With DFT-r2SCAN, we obtain for CoSeS (P213) a formation enthalpy of -0.38 eV/atom.
With r2SCAN+rVV10, we obtain for GdPd15SbSe31 (P1) a formation enthalpy of -0.37 eV/atom.
With DFT-r2SCAN, we obtain for B3P (Pa-3) a formation enthalpy of -0.15 eV/atom.
Calculations on NaPtGa2 (R-3m) with r2SCAN+rVV10 yield a formation enthalpy of -0.47 eV/atom.